Relaxed structures from a DFT study of these cases:
- N on Si's site with added H near the interface of Si2N2O on Si(001)
- N on Si's site near the interface of Si2N2O on Si(001)

They can include metastable forms and reference structures, such as a clean host or a free molecule. Learned potentials proposed many of the starting structures, and made any amorphous part.

A periodic cell (H9N51O25Si160, charge +1, net moment 1 μB), relaxed in HSE06:
245
Lattice="11.5491 0 0 0 11.5491 0 -0.0578 0.2343 28.0609" pbc="T T T"
O 7.32 7.503 0.092
N 11.362 0.222 0.166
N 3.546 3.253 0.361
Si 9.542 3.929 0.75
Si 6.568 11.486 0.687
Si 1.421 0.273 0.891
Si 5.858 7.617 0.861
Si 1.364 7.686 0.906
Si 9.741 0.087 0.997
Si 5.124 3.667 0.962
Si 10.486 7.775 1.023
Si 2.127 3.954 1.156
Si 1.91 9.737 2.039
Si 5.854 1.782 2.136
Si 9.642 5.851 2.129
Si 5.97 9.624 2.102
Si 5.593 5.691 2.206
Si 9.576 2.048 2.257
Si 9.779 9.653 2.264
Si 1.715 2.017 2.421
Si 1.946 5.919 2.378
Si 3.911 9.714 3.391
Si 3.844 1.869 3.506
Si 7.655 5.773 3.47
Si 7.674 1.95 3.607
Si 11.501 5.72 3.62
Si 7.804 9.574 3.577
Si 0.111 9.69 3.633
Si 3.842 5.887 3.715
Si 11.401 1.99 3.755
Si 3.861 3.833 4.885
Si 7.696 3.892 4.917
Si 0.003 7.703 4.94
Si 7.713 7.656 4.934
Si 3.887 7.851 4.937
Si 3.852 11.543 4.905
Si 7.73 11.534 4.924
Si -0.011 11.57 5.029
Si 11.506 3.89 5.068
Si 1.958 3.837 6.285
Si 5.77 3.878 6.269
Si 1.941 7.724 6.289
Si 5.798 7.737 6.314
Si 9.629 7.666 6.342
Si 1.95 11.564 6.315
Si 5.788 11.552 6.272
Si 9.568 3.871 6.354
Si 9.605 11.534 6.359
Si 5.787 1.95 7.629
Si 1.962 5.762 7.63
Si 1.949 1.942 7.667
Si 9.605 1.94 7.694
Si 9.613 5.739 7.75
Si 5.769 5.776 7.662
Si 1.917 9.633 7.667
Si 9.605 9.608 7.706
Si 5.796 9.653 7.672
Si 0.014 1.947 9.017
Si 7.678 1.944 9.045
Si 3.872 1.954 9.009
Si 0.057 5.695 9.034
Si 3.848 5.749 9.023
Si 0.007 9.623 9.045
Si 3.855 9.623 9.011
Si 7.662 5.725 9.09
Si 7.685 9.635 9.073
Si 0.023 7.639 10.33
Si 3.847 7.675 10.347
Si 3.86 11.576 10.338
Si 3.846 3.843 10.428
Si 7.682 7.676 10.387
Si 0.012 11.592 10.373
Si 7.689 11.591 10.409
Si 0.07 3.793 10.49
Si 7.651 3.791 10.518
Si 5.75 7.606 11.715
Si 1.925 7.654 11.696
Si 9.653 7.658 11.674
Si 1.957 11.622 11.71
Si 5.741 11.566 11.741
Si 9.641 11.606 11.722
Si 9.653 3.835 11.809
Si 5.669 3.733 11.907
Si 2.015 3.755 11.928
Si 5.718 9.575 12.95
Si 9.679 9.617 12.944
Si 1.896 9.65 12.922
Si 1.939 5.791 13.149
Si 9.622 5.8 13.126
Si 9.68 1.92 13.184
Si 5.758 5.723 13.165
Si 5.444 1.768 13.329
Si 2.258 1.775 13.365
N 3.861 1.425 14.221
Si 7.704 9.534 14.151
Si 3.775 9.666 14.261
Si 0.032 9.79 14.317
Si 7.663 1.915 14.52
Si 7.699 5.74 14.513
Si 0 5.923 14.484
Si 3.849 5.868 14.533
Si 0.1 1.938 14.673
Si 7.732 11.359 15.544
Si 3.815 11.622 15.514
Si 7.633 7.779 15.686
Si 3.773 7.874 15.719
Si 0.006 7.978 15.724
Si -0.021 4.038 15.838
Si 7.845 3.847 15.95
Si 11.463 11.479 15.992
H 3.018 3.11 16.053
Si 3.808 4.337 16.316
Si 5.819 10.873 16.722
Si 9.553 8.226 16.924
Si 5.693 8.352 16.937
Si 1.889 7.986 17.132
Si 5.893 3.711 17.239
Si 9.366 11.129 17.183
Si 1.924 11.274 17.218
Si 9.789 4.377 17.376
O 9.214 1.031 17.992
N 1.991 9.61 17.991
N 1.708 6.5 18.139
N 9.088 9.594 18.06
N 5.933 2.272 18.342
Si 2.799 5.13 18.276
O 5.48 7.479 18.338
H 10.081 3.348 18.401
Si 9.752 6.596 18.49
N 2.135 0.804 18.604
N 6.227 4.779 18.63
Si 6.098 0.547 18.669
O 2.126 3.655 18.729
N 8.251 7.155 19.147
Si 5.492 6.174 19.305
Si 8.769 1.536 19.458
Si 8.293 8.864 19.479
N 4.85 11.118 19.486
Si 1.967 2.282 19.581
Si 6.493 3.37 19.553
N 3.87 5.662 19.591
Si 1.056 6.701 19.744
N 10.966 7.118 19.685
Si 1.626 9.536 19.684
Si 3.335 0.234 19.758
N 7.43 0.53 19.846
N 8.114 3.075 19.964
H 7.941 6.687 19.992
O 6.825 9.405 19.956
O 0.042 9.743 19.994
O 10.05 1.27 20.423
N 2.015 8.025 20.393
N 3.389 1.76 20.472
N 1.371 5.393 20.737
Si 10.818 8.499 20.726
Si 5.489 10.014 20.691
N 2.51 10.619 20.681
O 6.133 6.495 20.807
N 0.794 2.6 20.907
O 5.627 3.328 20.934
N 9.206 8.883 20.947
Si 3.071 5.52 21.079
N 4.69 8.649 21.429
Si 10.816 2.161 21.544
Si 4.208 2.79 21.482
Si 7.427 0.396 21.556
Si 8.37 3.323 21.662
O 9.982 3.563 21.747
Si 1.34 4.013 21.749
N 3.089 3.977 21.765
Si 3.04 8.175 21.797
N 5.917 11.226 21.908
H 7.658 4.498 22.142
Si 5.848 7.486 22.094
O 11.471 8.271 22.2
N 3.131 6.587 22.407
Si 2.337 10.758 22.354
N 8.597 11.032 22.365
N 7.945 1.829 22.479
Si 8.63 9.342 22.481
N 7.129 8.493 22.735
O 1.008 11.496 22.821
N 2.504 9.226 23.026
O 3.509 11.624 23.016
N 4.864 2.143 23.076
Si 5.06 0.312 23.185
N 10.683 1.496 23.172
H 5.78 2.585 23.214
Si 9.07 0.787 23.391
N 0.775 4.343 23.356
N 5.381 6.408 23.46
H 6.819 8.68 23.688
Si 11.045 8.118 23.753
Si 0.73 1.164 23.86
N 2.077 2.254 23.924
Si 3.767 6.01 23.926
O 7.924 6.092 23.872
N 9.685 9.183 23.912
N 10.482 6.544 23.952
Si 3.693 2.639 24.332
Si 11.253 5.119 24.335
N 3.451 4.36 24.428
Si 6.51 6.021 24.628
Si 1.796 3.864 24.732
Si 2.119 9.347 24.688
H 6.577 11.141 24.692
N 5.647 11.556 24.718
Si 9.173 5.981 24.844
N 0.806 8.191 24.877
H 1.613 10.667 24.915
N 8.507 11.64 24.929
N 9.847 4.394 25.016
O 6.543 4.539 25.283
N 3.198 6.858 25.322
Si 9.199 10.095 25.288
O 0.539 0.764 25.417
N 0.822 5.372 25.712
O 6.423 7.203 25.746
Si 1.515 6.937 25.818
O 3.322 9.351 25.829
N 4.12 2.016 25.892
Si 5.487 1.029 26.08
O 8.076 9.252 26.122
N 6.898 2.032 26.197
O 8.884 6.732 26.248
O 10.414 10.541 26.268
Si 8.29 1.048 26.425
N 9.821 1.794 26.357
N 1.67 3.186 26.359
Si 9.775 3.491 26.459
Si 10.994 0.516 26.55
Si 6.907 3.695 26.647
Si 7.678 7.767 26.606
Si 3.506 7.953 26.646
Si 2.961 2.372 27.15
Si 0.853 4.373 27.274
N 8.405 3.943 27.397
N 1.959 7.546 27.375
O 5.5 11.692 27.441
O 5.801 4.258 27.63
N 10.815 4.065 27.681
O 4.667 7.986 27.734
H 10.021 8.133 27.671
O 2.447 0.944 27.776
N 8.172 0.307 28.023

A periodic cell (H9N51O25Si160), relaxed in HSE06:
245
Lattice="11.5491 0 0 0 11.5491 0 -0.0578 0.2343 28.0609" pbc="T T T"
O 7.32 7.503 0.093
N 11.362 0.22 0.164
N 3.546 3.253 0.359
Si 6.566 11.486 0.686
Si 9.543 3.927 0.752
Si 1.421 0.273 0.891
Si 5.856 7.616 0.861
Si 1.365 7.684 0.904
Si 9.741 0.086 0.997
Si 5.123 3.666 0.964
Si 10.486 7.774 1.024
Si 2.127 3.954 1.155
Si 1.909 9.737 2.04
Si 5.852 1.781 2.138
Si 9.641 5.849 2.131
Si 5.968 9.624 2.101
Si 5.592 5.691 2.208
Si 9.575 2.046 2.259
Si 9.778 9.653 2.265
Si 1.713 2.017 2.421
Si 1.944 5.918 2.378
Si 3.909 9.715 3.393
Si 3.842 1.871 3.508
Si 7.654 5.773 3.472
Si 7.672 1.951 3.609
Si 11.5 5.72 3.623
Si 7.802 9.575 3.578
Si 0.11 9.691 3.635
Si 3.841 5.888 3.716
Si 11.4 1.99 3.758
Si 3.859 3.835 4.889
Si 7.694 3.893 4.92
Si 0 7.704 4.943
Si 7.71 7.657 4.936
Si 3.884 7.852 4.94
Si 3.848 11.545 4.908
Si 7.727 11.535 4.926
Si 11.536 11.57 5.033
Si 11.504 3.891 5.071
Si 1.955 3.839 6.291
Si 5.767 3.88 6.274
Si 1.938 7.726 6.294
Si 5.796 7.739 6.317
Si 9.626 7.667 6.345
Si 1.947 11.566 6.32
Si 5.784 11.553 6.274
Si 9.566 3.873 6.359
Si 9.601 11.536 6.363
Si 5.783 1.951 7.633
Si 1.958 5.764 7.636
Si 1.945 1.944 7.673
Si 9.601 1.941 7.699
Si 5.766 5.779 7.667
Si 1.912 9.635 7.673
Si 9.6 9.609 7.71
Si 5.791 9.656 7.676
Si 9.609 5.741 7.755
Si 0.009 1.95 9.024
Si 3.868 1.958 9.015
Si 0.052 5.696 9.041
Si 3.845 5.752 9.028
Si 0.001 9.627 9.049
Si 3.851 9.626 9.017
Si 7.673 1.946 9.05
Si 7.659 5.727 9.097
Si 7.679 9.637 9.079
Si 0.016 7.644 10.334
Si 3.855 11.579 10.344
Si 3.838 3.846 10.434
Si 3.84 7.677 10.354
Si 7.678 7.679 10.395
Si 0.006 11.594 10.38
Si 7.691 11.593 10.416
Si 0.062 3.795 10.499
Si 7.648 3.793 10.525
Si 5.742 7.603 11.724
Si 1.916 7.652 11.703
Si 9.649 7.657 11.681
Si 1.952 11.631 11.717
Si 5.739 11.569 11.743
Si 9.639 11.622 11.738
Si 9.644 3.84 11.821
Si 5.663 3.736 11.91
Si 2.009 3.76 11.936
Si 9.682 9.622 12.945
Si 1.889 9.654 12.922
Si 5.715 9.578 12.953
Si 9.627 5.807 13.138
Si 9.7 1.93 13.209
Si 5.741 5.722 13.179
Si 1.895 5.795 13.161
Si 5.444 1.768 13.335
Si 2.234 1.779 13.382
N 3.857 1.414 14.209
Si 7.705 9.538 14.152
Si 3.769 9.658 14.262
Si 0.031 9.798 14.326
Si 7.668 1.933 14.525
Si 7.695 5.735 14.51
Si 3.816 5.842 14.535
Si -0.028 5.85 14.531
Si 0.103 2.046 14.729
Si 7.736 11.369 15.539
Si 3.812 11.622 15.511
Si 7.639 7.778 15.683
Si 3.769 7.857 15.717
Si 0.006 7.959 15.699
Si 7.899 3.861 15.964
Si 0.338 4.094 16.028
Si 11.467 11.517 15.971
H 3.18 2.991 16.083
Si 3.81 4.305 16.317
Si 5.821 10.874 16.712
Si 9.565 8.231 16.916
Si 5.693 8.348 16.928
Si 1.879 7.983 17.124
Si 5.928 3.735 17.218
Si 9.379 11.134 17.174
Si 1.915 11.275 17.213
Si 9.908 4.38 17.3
O 9.22 1.033 17.99
N 1.987 9.611 17.989
N 1.717 6.511 18.145
N 9.095 9.6 18.055
Si 2.779 5.111 18.245
N 5.947 2.278 18.333
O 5.48 7.485 18.338
H 10.044 3.385 18.396
Si 9.762 6.581 18.462
N 2.137 0.798 18.611
N 6.237 4.788 18.633
Si 6.105 0.556 18.656
O 2.148 3.649 18.783
N 8.263 7.153 19.132
Si 5.482 6.173 19.296
Si 8.773 1.546 19.449
Si 6.496 3.376 19.544
Si 8.301 8.858 19.465
N 4.859 11.119 19.479
Si 1.969 2.269 19.593
N 3.862 5.659 19.577
Si 1.059 6.702 19.739
N 10.971 7.125 19.674
Si 1.629 9.535 19.681
Si 3.343 0.228 19.755
N 7.435 0.532 19.841
N 8.113 3.076 19.971
H 7.943 6.677 19.967
O 6.833 9.402 19.956
O 0.049 9.752 20.006
O 10.046 1.274 20.429
N 2.015 8.027 20.396
N 3.386 1.743 20.491
N 1.365 5.4 20.747
Si 10.822 8.497 20.717
Si 5.496 10.014 20.68
N 2.522 10.611 20.682
O 6.126 6.494 20.803
N 0.794 2.594 20.921
O 5.627 3.326 20.928
N 9.21 8.881 20.941
Si 3.071 5.518 21.065
N 4.693 8.653 21.429
Si 7.431 0.396 21.546
Si 10.813 2.163 21.547
Si 4.209 2.791 21.474
Si 8.367 3.321 21.663
Si 1.341 4.015 21.745
O 9.979 3.563 21.763
N 3.09 3.977 21.766
Si 3.043 8.174 21.791
N 5.92 11.225 21.903
Si 5.848 7.486 22.085
H 7.653 4.492 22.152
O 11.47 8.265 22.198
N 3.138 6.585 22.4
Si 2.346 10.755 22.351
N 8.596 11.029 22.365
N 7.943 1.826 22.483
Si 8.631 9.338 22.47
N 7.132 8.489 22.731
O 1.015 11.492 22.822
N 2.508 9.222 23.026
O 3.514 11.615 23.032
N 4.866 2.143 23.073
Si 5.066 0.311 23.179
N 10.683 1.489 23.174
H 5.783 2.584 23.207
Si 9.069 0.784 23.387
N 0.778 4.341 23.36
N 5.383 6.408 23.46
Si 11.046 8.116 23.748
H 6.814 8.689 23.677
Si 0.732 1.16 23.856
N 2.08 2.249 23.927
Si 3.768 6.007 23.917
O 7.926 6.091 23.877
N 9.686 9.18 23.91
N 10.485 6.541 23.957
Si 3.697 2.636 24.326
Si 11.255 5.117 24.337
N 3.453 4.357 24.43
Si 6.51 6.021 24.627
Si 1.8 3.858 24.729
Si 2.12 9.344 24.683
H 6.598 11.167 24.682
N 5.657 11.558 24.714
Si 9.175 5.979 24.847
N 0.806 8.188 24.876
H 1.613 10.662 24.918
N 8.507 11.636 24.93
N 9.849 4.392 25.02
O 6.544 4.539 25.285
N 3.197 6.854 25.319
Si 9.2 10.091 25.284
O 0.54 0.761 25.416
N 0.82 5.372 25.717
O 6.424 7.2 25.749
Si 1.515 6.936 25.815
O 3.323 9.348 25.829
N 4.121 2.014 25.89
Si 5.489 1.028 26.075
O 8.08 9.249 26.125
N 6.901 2.031 26.198
O 8.886 6.729 26.253
O 10.414 10.539 26.267
Si 8.291 1.044 26.423
N 9.822 1.791 26.359
N 1.67 3.185 26.358
Si 10.995 0.513 26.548
Si 9.777 3.489 26.461
Si 6.909 3.694 26.647
Si 7.68 7.764 26.607
Si 3.507 7.949 26.642
Si 2.962 2.371 27.147
Si 0.853 4.372 27.272
N 8.406 3.941 27.399
N 1.96 7.544 27.374
O 5.502 11.691 27.437
O 5.804 4.255 27.633
N 10.817 4.061 27.684
O 4.667 7.982 27.733
H 10.02 8.133 27.673
O 2.448 0.944 27.777
N 8.171 0.306 28.023

A periodic cell (H9N51O25Si160, charge -1, net moment 1 μB), relaxed in HSE06:
245
Lattice="11.5491 0 0 0 11.5491 0 -0.0578 0.2343 28.0609" pbc="T T T"
O 7.345 7.486 0.102
N 11.326 0.228 0.166
N 3.506 3.324 0.371
Si 9.504 3.907 0.728
Si 6.543 11.497 0.675
Si 1.379 0.33 0.891
Si 5.101 3.69 0.941
Si 5.882 7.631 0.862
Si 1.363 7.76 0.912
Si 9.703 0.101 0.977
Si 10.479 7.802 1.005
Si 2.081 4.014 1.144
Si 1.894 9.805 2.035
Si 5.821 1.806 2.123
Si 9.626 5.862 2.083
Si 5.96 9.649 2.09
Si 5.586 5.709 2.188
Si 9.757 9.678 2.244
Si 9.533 2.058 2.251
Si 1.675 2.079 2.413
Si 1.925 5.974 2.365
Si 7.648 5.807 3.44
Si 3.897 9.757 3.37
Si 3.81 1.91 3.487
Si 7.636 1.986 3.596
Si 11.476 5.764 3.591
Si 7.788 9.617 3.558
Si 0.091 9.745 3.607
Si 11.363 2.036 3.743
Si 3.828 5.926 3.691
Si 3.837 3.877 4.865
Si 7.68 3.937 4.895
Si 7.692 7.7 4.893
Si 11.531 7.758 4.894
Si 3.868 7.897 4.906
Si 3.831 11.586 4.883
Si 7.706 11.574 4.906
Si 11.513 0.067 5.008
Si 11.479 3.942 5.045
Si 5.765 0.052 6.247
Si 5.751 3.934 6.241
Si 1.916 7.778 6.246
Si 1.926 0.062 6.288
Si 1.931 3.89 6.263
Si 9.548 3.936 6.336
Si 9.611 7.743 6.28
Si 5.783 7.796 6.274
Si 9.582 11.586 6.333
Si 1.926 1.99 7.639
Si 5.771 2.003 7.594
Si 1.934 5.83 7.593
Si 5.75 5.845 7.618
Si 1.89 9.68 7.634
Si 5.78 9.706 7.641
Si 9.588 1.991 7.658
Si 9.594 5.845 7.682
Si 9.584 9.659 7.675
Si -0.013 1.998 8.988
Si 3.855 2.017 8.969
Si 7.664 2.003 9.003
Si 0.014 5.802 8.979
Si 3.828 5.833 8.972
Si 7.66 5.837 9.019
Si -0.017 9.677 9.016
Si 3.834 9.672 8.965
Si 7.67 9.699 9.045
Si 0.016 7.716 10.332
Si 3.828 7.745 10.323
Si 3.846 11.623 10.28
Si -0.017 0.087 10.35
Si 7.687 0.103 10.38
Si -0.001 3.897 10.389
Si 3.825 3.929 10.355
Si 7.68 3.904 10.398
Si 7.642 7.753 10.373
Si 9.62 7.719 11.643
Si 1.945 0.123 11.651
Si 9.623 0.109 11.732
Si 5.732 3.899 11.732
Si 1.933 7.747 11.707
Si 5.709 7.702 11.723
Si 5.728 11.611 11.681
Si 1.921 3.919 11.767
Si 9.621 3.878 11.764
Si 1.928 9.744 12.95
Si 5.685 9.666 12.986
Si 9.63 9.654 12.95
Si 2.177 1.974 13.105
Si 5.498 1.961 13.052
Si 5.71 5.79 13.134
Si 9.584 5.845 13.063
Si 1.958 5.858 13.129
Si 9.666 1.977 13.203
N 3.849 1.936 13.716
Si 7.664 9.541 14.203
Si 0.016 9.829 14.271
Si 7.666 5.761 14.449
Si 11.513 5.976 14.387
Si 3.777 9.725 14.365
Si 7.586 1.933 14.481
H 3.835 2.387 14.649
Si 3.845 5.762 14.594
Si 0.154 2.042 14.653
Si 7.629 11.37 15.589
Si 7.6 7.734 15.719
Si 3.772 7.811 15.72
Si -0.006 7.997 15.657
Si 7.752 3.879 15.886
Si 0.067 4.183 15.86
Si 11.475 11.506 15.927
Si 3.824 11.363 16.009
Si 3.75 4.017 16.198
Si 9.56 8.234 16.893
Si 5.866 10.638 16.937
Si 1.85 7.877 17.108
Si 5.659 8.144 17.063
Si 9.369 11.137 17.14
Si 5.833 3.713 17.25
Si 9.726 4.414 17.255
Si 1.83 11.089 17.286
Si 1.846 4.69 17.374
O 9.294 1.002 18.011
N 1.866 9.439 18.018
N 9.105 9.605 18.032
N 1.658 6.348 18.07
N 6.081 2.204 18.274
H 10.016 3.365 18.254
Si 9.767 6.59 18.444
O 5.331 7.252 18.439
O 1.479 3.535 18.527
N 1.922 0.66 18.628
Si 6.151 0.509 18.727
N 6.336 4.696 18.662
N 8.26 7.176 19.07
Si 1.729 2.221 19.421
Si 5.509 5.97 19.433
Si 8.851 1.454 19.489
Si 6.647 3.258 19.513
Si 8.298 8.867 19.459
N 4.854 11.227 19.616
Si 3.309 0.352 19.718
Si 1.095 6.574 19.707
N 10.996 7.045 19.663
Si 1.641 9.459 19.715
N 7.496 0.482 19.882
H 7.898 6.694 19.885
O 6.815 9.398 19.936
N 3.367 2.058 19.977
N 8.25 3.009 19.976
N 4.113 5.137 20.016
O 0.069 9.663 20.074
N 2.091 7.919 20.375
O 10.121 1.169 20.456
N 2.527 10.63 20.626
Si 4.12 3.419 20.665
Si 10.827 8.4 20.728
Si 5.512 10.025 20.748
N 1.336 5.326 20.805
O 6.267 6.486 20.843
O 5.71 3.116 20.856
N 9.211 8.802 20.938
N 0.807 2.493 20.95
Si 2.997 5.479 21.249
N 4.726 8.605 21.445
Si 7.493 0.344 21.593
Si 10.845 2.07 21.594
Si 8.435 3.26 21.682
O 10.044 3.494 21.8
Si 1.34 3.905 21.791
Si 3.075 8.139 21.817
N 3.056 3.884 21.885
N 6.027 11.143 21.997
H 7.695 4.433 22.128
Si 5.902 7.462 22.11
O 11.495 8.178 22.197
Si 2.424 10.779 22.296
N 8.707 10.982 22.349
N 8.038 1.772 22.497
N 3.066 6.588 22.523
Si 8.674 9.299 22.479
N 7.161 8.483 22.755
O 3.613 11.718 22.765
O 1.081 11.432 22.858
N 2.581 9.258 23.003
Si 5.138 0.323 23.233
N 10.751 1.422 23.218
Si 9.137 0.721 23.408
N 5.17 2.032 23.405
H 6.038 2.545 23.38
N 0.801 4.264 23.447
N 5.38 6.398 23.478
H 6.771 8.838 23.626
Si 11.083 8.072 23.755
Si 0.81 1.096 23.892
O 7.944 6.058 23.877
N 9.723 9.129 23.918
N 2.196 2.136 23.969
Si 3.775 5.979 23.992
N 10.524 6.498 23.967
Si 3.868 2.611 24.303
N 3.494 4.321 24.45
Si 11.312 5.099 24.434
Si 6.525 5.984 24.623
Si 1.889 3.69 24.678
Si 2.176 9.355 24.653
Si 9.201 5.939 24.841
N 5.415 11.358 24.831
N 0.864 8.21 24.854
N 8.525 11.578 24.912
N 9.87 4.355 25.033
H 1.741 10.684 24.964
H 5.185 10.425 25.144
O 6.55 4.495 25.261
Si 9.205 10.044 25.28
N 3.201 6.795 25.409
O 0.563 0.724 25.455
O 6.436 7.139 25.774
O 3.435 9.304 25.752
N 0.679 5.522 25.878
Si 1.507 6.981 25.875
N 4.125 2.081 25.973
Si 5.421 0.988 26.07
N 6.867 1.966 26.148
O 8.091 9.199 26.123
N 9.792 1.743 26.334
N 1.637 3.241 26.344
O 8.903 6.683 26.255
O 10.413 10.497 26.28
Si 8.257 0.987 26.372
Si 10.974 0.481 26.542
Si 9.763 3.434 26.458
Si 6.882 3.628 26.614
Si 7.699 7.717 26.608
Si 3.537 7.948 26.654
Si 2.942 2.433 27.15
Si 0.801 4.416 27.263
N 8.377 3.881 27.381
N 1.979 7.665 27.395
O 5.448 11.682 27.466
O 5.795 4.221 27.609
N 10.793 3.981 27.704
O 4.7 8.016 27.737
H 10.023 8.167 27.652
O 2.404 1.015 27.793
N 8.14 0.295 28.006

A periodic cell (H9N51O25Si160, charge -1, net moment 1 μB), relaxed in HSE06:
245
Lattice="11.5491 0 0 0 11.5491 0 -0.0578 0.2343 28.0609" pbc="T T T"
O 7.343 7.481 0.099
N 11.327 0.228 0.166
N 3.507 3.321 0.369
Si 9.506 3.906 0.729
Si 6.543 11.496 0.676
Si 1.381 0.328 0.891
Si 5.101 3.689 0.941
Si 5.882 7.629 0.863
Si 1.363 7.757 0.913
Si 9.704 0.099 0.979
Si 10.479 7.798 1.007
Si 2.083 4.012 1.146
Si 1.895 9.801 2.037
Si 5.822 1.804 2.122
Si 9.627 5.859 2.087
Si 5.961 9.646 2.091
Si 5.585 5.706 2.189
Si 9.758 9.675 2.246
Si 9.535 2.055 2.252
Si 1.677 2.075 2.414
Si 1.928 5.971 2.366
Si 7.647 5.801 3.442
Si 3.899 9.752 3.373
Si 3.812 1.905 3.489
Si 7.636 1.982 3.597
Si 11.479 5.758 3.592
Si 7.788 9.611 3.56
Si 0.092 9.74 3.61
Si 11.366 2.03 3.744
Si 3.83 5.92 3.693
Si 3.839 3.871 4.868
Si 7.68 3.93 4.897
Si 7.692 7.693 4.895
Si 11.535 7.75 4.896
Si 3.871 7.89 4.909
Si 3.833 11.581 4.886
Si 7.706 11.569 4.907
Si 11.517 0.062 5.01
Si 11.483 3.936 5.047
Si 5.752 3.925 6.245
Si 1.929 0.057 6.292
Si 1.934 3.881 6.268
Si 9.55 3.925 6.335
Si 9.613 7.728 6.278
Si 1.919 7.772 6.251
Si 5.785 7.789 6.279
Si 5.767 11.596 6.251
Si 9.584 11.579 6.332
Si 1.931 1.982 7.647
Si 5.77 1.996 7.602
Si 1.938 5.821 7.596
Si 5.752 5.836 7.622
Si 1.896 9.675 7.639
Si 5.78 9.701 7.647
Si 9.591 1.982 7.659
Si 9.597 5.831 7.685
Si 9.587 9.646 7.665
Si -0.011 1.984 8.991
Si 3.857 2.006 8.983
Si 7.669 1.99 9.006
Si 0.018 5.783 8.982
Si 3.831 5.82 8.977
Si 7.663 5.817 9.023
Si 3.837 9.679 8.978
Si 7.678 9.689 9.038
Si 11.529 9.667 9.009
Si 0.012 7.705 10.322
Si 3.831 7.739 10.319
Si -0.014 11.619 10.348
Si 3.85 11.622 10.31
Si 7.695 0.087 10.377
Si 0.011 3.878 10.399
Si 3.828 3.922 10.367
Si 7.677 3.885 10.408
Si 7.649 7.742 10.364
Si 9.622 7.714 11.642
Si 1.932 0.135 11.664
Si 9.629 0.105 11.728
Si 1.928 7.745 11.694
Si 5.717 7.695 11.713
Si 5.752 11.618 11.692
Si 1.93 3.88 11.787
Si 5.73 3.859 11.75
Si 9.627 3.865 11.764
Si 1.92 9.741 12.934
Si 9.632 9.65 12.946
Si 5.697 9.659 12.969
Si 5.431 1.937 13.105
Si 1.925 5.849 13.099
Si 5.733 5.775 13.108
Si 9.584 5.837 13.06
Si 2.265 1.95 13.162
Si 9.677 1.971 13.208
N 3.858 1.836 13.698
Si 7.667 9.539 14.199
Si 3.779 9.705 14.335
Si 0.016 9.832 14.268
Si 11.506 5.978 14.393
Si 7.591 1.927 14.463
Si 3.834 5.796 14.516
Si 7.67 5.759 14.453
Si 0.169 2.033 14.643
Si 7.641 11.373 15.583
Si 7.602 7.736 15.716
Si 3.768 7.811 15.717
Si -0.016 8.004 15.656
H 3.329 2.847 15.773
Si 7.796 3.863 15.875
Si 0.05 4.175 15.855
Si 3.818 11.384 15.942
Si 11.466 11.511 15.926
Si 3.768 4.181 16.262
Si 9.556 8.232 16.899
Si 5.856 10.656 16.908
Si 1.839 7.895 17.102
Si 5.659 8.155 17.053
Si 9.37 11.133 17.141
Si 5.899 3.688 17.251
Si 9.735 4.419 17.279
Si 1.833 11.103 17.265
Si 1.787 4.728 17.4
O 9.292 1.001 18.011
N 1.877 9.454 18.011
N 9.101 9.603 18.038
N 1.641 6.369 18.079
N 6.084 2.199 18.275
H 10.033 3.366 18.272
O 5.325 7.242 18.422
O 1.484 3.536 18.522
Si 9.764 6.595 18.456
N 1.933 0.67 18.614
Si 6.155 0.496 18.72
N 6.331 4.691 18.655
N 8.255 7.175 19.082
Si 1.729 2.222 19.421
Si 5.51 5.973 19.43
Si 8.851 1.453 19.488
Si 6.644 3.255 19.521
Si 8.294 8.869 19.461
N 4.855 11.227 19.613
Si 3.312 0.355 19.711
Si 1.087 6.591 19.721
N 10.989 7.056 19.676
Si 1.641 9.472 19.708
N 7.495 0.482 19.882
H 7.903 6.698 19.904
O 6.81 9.399 19.934
N 3.368 2.062 19.975
N 8.246 3.009 19.977
N 4.111 5.139 20.007
O 0.068 9.674 20.064
N 2.088 7.932 20.375
O 10.121 1.172 20.457
N 2.524 10.642 20.622
Si 4.117 3.423 20.665
Si 10.823 8.417 20.731
Si 5.511 10.028 20.748
N 1.335 5.331 20.801
O 6.263 6.487 20.839
N 0.806 2.498 20.946
O 5.706 3.122 20.858
N 9.208 8.813 20.941
Si 2.996 5.485 21.244
N 4.724 8.608 21.442
Si 7.492 0.346 21.594
Si 10.845 2.073 21.595
Si 8.436 3.263 21.683
O 10.044 3.497 21.796
Si 1.338 3.91 21.791
Si 3.074 8.146 21.817
N 3.054 3.891 21.881
N 6.025 11.146 21.996
H 7.695 4.436 22.125
Si 5.899 7.464 22.109
O 11.495 8.197 22.199
Si 2.423 10.787 22.294
N 8.704 10.986 22.352
N 8.037 1.775 22.497
N 3.066 6.593 22.518
Si 8.67 9.304 22.483
N 7.159 8.484 22.754
O 3.612 11.726 22.758
O 1.079 11.438 22.855
N 2.582 9.265 23.002
Si 5.136 0.329 23.231
N 10.75 1.426 23.217
Si 9.135 0.725 23.411
N 5.168 2.038 23.402
H 6.039 2.547 23.399
N 0.8 4.267 23.444
N 5.38 6.398 23.474
H 6.774 8.824 23.634
Si 11.081 8.078 23.756
Si 0.809 1.1 23.893
O 7.944 6.058 23.872
N 9.718 9.131 23.921
N 2.193 2.142 23.967
Si 3.773 5.982 23.991
N 10.524 6.502 23.961
Si 3.866 2.614 24.305
N 3.492 4.325 24.447
Si 11.312 5.103 24.432
Si 6.525 5.985 24.62
Si 1.887 3.695 24.679
Si 2.175 9.359 24.653
Si 9.201 5.942 24.836
N 5.414 11.362 24.828
N 0.864 8.213 24.852
N 8.523 11.581 24.913
N 9.87 4.358 25.03
H 1.739 10.688 24.962
H 5.194 10.427 25.14
O 6.55 4.497 25.259
Si 9.202 10.048 25.283
N 3.201 6.8 25.405
O 0.562 0.727 25.454
O 6.436 7.143 25.767
O 3.433 9.308 25.752
N 0.684 5.52 25.872
Si 1.507 6.982 25.873
N 4.124 2.083 25.972
Si 5.421 0.99 26.071
N 6.866 1.968 26.148
O 8.088 9.202 26.125
O 8.903 6.688 26.248
N 9.792 1.746 26.332
N 1.638 3.241 26.343
O 10.413 10.499 26.279
Si 8.257 0.99 26.376
Si 10.974 0.484 26.543
Si 9.763 3.438 26.456
Si 6.881 3.63 26.614
Si 7.698 7.718 26.607
Si 3.536 7.95 26.654
Si 2.942 2.432 27.151
Si 0.803 4.416 27.263
N 8.377 3.884 27.379
N 1.979 7.665 27.394
O 5.45 11.681 27.464
O 5.793 4.222 27.607
N 10.793 3.986 27.701
O 4.701 8.016 27.734
H 10.023 8.162 27.654
O 2.404 1.012 27.79
N 8.141 0.296 28.007
